Calculated properties

Crystal	Symmetry	System	Theory	Remark	Result
CuPt-ordered In$_{0.5}$Ga$_{0.5}$As	R3m, rhombohedral	neutral vacant indium site, supercell of 28 atoms	PBE+D3	-	calculated E$_{LUMO}$ − E$_{HOMO}$ 0.000 eV
triclinic ordered AlAs$_{0.5}$Sb$_{0.5}$	P1, triclinic	neutral antisite antimony on the aluminum sublattice (site 2 of 6), supercell of 24 atoms	SCAN	-	calculated E$_{LUMO}$ − E$_{HOMO}$ 0.000 eV
delafossite CuInO2	R-3m	Co substituting for In, 1 in 7	HSE06	-	calculated E$_{LUMO}$ − E$_{HOMO}$ 1.192 eV; net spin magnetic moment per cell 4 μ_B; largest local spin magnetic moment μ$_{spin}$ 3.118 μ_B
In5P4Sb	Cm	neutral In interstitial, 30-atom cell	r2SCAN+D3(BJ)	-	calculated E$_{LUMO}$ − E$_{HOMO}$ 0.000 eV
cubic Cs$_{4}$NCl	P$\bar{4}$3m, cubic	silicon replacing nitrogen, sublattice concentration 1/4	PBEsol	doubtful: the moment doesn't fit the electron count, so bands are partly filled on this k-mesh	calculated E$_{LUMO}$ − E$_{HOMO}$ 0.000 eV
tetragonal LiSbTe$_{2}$	P$\bar{4}$2$_{1}$m, tetragonal	selenium replacing tellurium, sublattice concentration 1/16	PBEsol	-	calculated E$_{LUMO}$ − E$_{HOMO}$ 0.000 eV
trigonal HgMg$_{2}$S$_{2}$Se	P3m1, trigonal	antimony replacing selenium, sublattice concentration 1/4	HSE06	-	calculated E$_{LUMO}$ − E$_{HOMO}$ 0.000 eV
orthorhombic CdCaPCl	Pmm2, orthorhombic	sulfur replacing chlorine, 25% S-doped	RPBE+D3	-	calculated E$_{LUMO}$ − E$_{HOMO}$ 0.000 eV
tetragonal ZrO$_{2}$	-	vanadium replacing zirconium, sublattice concentration 1/8	PBE0	-	calculated E$_{LUMO}$ − E$_{HOMO}$ 3.523 eV; net spin magnetic moment per cell 1 μ_B; largest local spin magnetic moment μ$_{spin}$ 0.973 μ_B
CuAlSSe	R3m	Pt substituting for Cu, 14.3% Pt	LDA	-	calculated E$_{LUMO}$ − E$_{HOMO}$ 0.000 eV
Mo2S3Se	P-3m1	I substituting for Se, 1 in 6	r2SCAN+rVV10	-	calculated E$_{LUMO}$ − E$_{HOMO}$ 0.000 eV
rhombohedral GeS	R3m, rhombohedral	antimony replacing germanium, 6.25% Sb-doped	revTPSS	-	calculated E$_{LUMO}$ − E$_{HOMO}$ 0.000 eV
trigonal ordered GaTe$_{0.5}$Se$_{0.5}$	P3m1, trigonal	arsenic replacing selenium (site 2 of 4), 25% As-doped	HSE06+D3(BJ)-ATM	-	calculated E$_{LUMO}$ − E$_{HOMO}$ 0.000 eV
Ge5Si	Cm	under +1.5% of biaxial strain in the (11-20) plane ({110} on the underlying cubic axes)	GFN1-xTB (tight binding)	-	calculated E$_{LUMO}$ − E$_{HOMO}$ 0.186 eV
trigonal AlGaBAs$_{3}$	P3m1, trigonal	zinc replacing gallium (site 1 of 2), sublattice concentration 1/6	PW91	-	calculated E$_{LUMO}$ − E$_{HOMO}$ 0.000 eV
InGa2PAs2	P3m1	Se substituting for As (next to 1 Ga and 3 In), 12.5% Se	WC	-	calculated E$_{LUMO}$ − E$_{HOMO}$ 0.000 eV